Simulation summary

DFT-PBEsol predicts that the VTiO<sub>4</sub> (1 0 0) surface [P-42<sub>1</sub>m] (9.1 Å thick film) has a mean distance to the nearest neighbour of 1.821 Å, a distance between the film's outermost nuclei of 8.775 Å and a shortest distance between two atoms of 1.737 Å. MACE-MPA-0 (machine-learned potential) predicts that Pt2CoNiCu4Al8 [Fmm2] has a shear modulus (Hill average) of 35.65 GPa, a Young's modulus (Hill average) of 99.03 GPa, a highest zone-centre vibration of the computed cell of 336.6 cm⁻¹, an energy of mixing from PtNiCu2Al4 and PtCoCu2Al4 in the Pmm2 structure of 4.815 meV/atom, a Poisson's ratio (Hill average) of 0.389 and a longitudinal speed of sound in a polycrystal of 5.056 km/s.